Calculated properties

At the transition-state theory on rev-vdW-DF2//r2SCAN+rVV10 level, HfI4 adsorbed on amorphous Si₃N₄ surface with 4.3 NH₂ nm⁻² and 4.3 NH nm⁻² (lateral cell area 1.16 nm², under 10 Pa of gas) (remark: not checked against measurements; includes a surface proton's move; one patch of a glass that a learned potential made; the slab has a lower form) shows a log10 of the equilibrium fractional coverage by the intact molecule, ignoring reactions (250 °C) of 0.0.
According to rev-vdW-DF2 on r2SCAN+rVV10 geometries, the reaction Ti-O + NH3 → Ti-NH2 + H-O of one molecule with one Ti-O bond in amorphous phase of TiO₂ (for one 1.92 Å Ti–O bond chosen for its low-energy transition state, attacked Ti coordinated by 5 O, leaving O by 3 Ti, Ti–O–Ti angles 105° and 114° to that bond) (remark: barely checked against measurements; a learned potential made the glass; other bonds change too; probably about 0.2 eV too low, to judge by coupled cluster on molecules; the search is unsure in glasses with a metal; the attacked bond doesn't fully break) has a transition-state energy (relative to the free gas and the empty glass) of 0.76 eV.
According to PBEsol on rescaled r2SCAN geometries, a free-standing (100) slab, 1.16 nm thick, of Ir (Fm3̄m) (slab of 6 atomic layers, ordered N adlayer (6.7 atoms/nm²) on the top surface, 300 K, transport along [001]) (remark: not checked against measurements) has a ballistic conductance per width of 20.9 G₀/nm, a ballistic conductance per cross-sectional area of 1.41 ×10¹⁵ S/m², a ratio to the bulk's ballistic conductance per area of 0.683, a ratio to the bulk's conductivity (at the same constant relaxation time) of 0.421 and a ratio to the clean film's ballistic conductance (along the same crystal direction) of 0.796.
According to LAK on r2SCAN geometries, a Zn atom (bonded to 4 O; 2.99 Å from the defect) at interstitial H (charge +1; as a hydroxyl; nearest metals Zn at 2.6 Å, Zn at 2.7 Å, Zn at 2.8 Å, Zn at 3.0 Å and Zn at 3.0 Å) in amorphous Ga-Zn mixed oxide with a molar Ga-to-Zn ratio of 1:5 (remark: such values missed their lab check; a learned potential made the glass; includes a lasting rearrangement of the glass) has a quadrupole coupling C_Q of ⁶⁷Zn of -20.0 MHz.